First-principles data

cubic lutetium dihydride, substitutional carbon on the hydrogen site, sublattice concentration 1/16
functional: PW91
density of states N(E) averaged over approximately E_F ± 0.4 eV: 0.154 states/eV per atom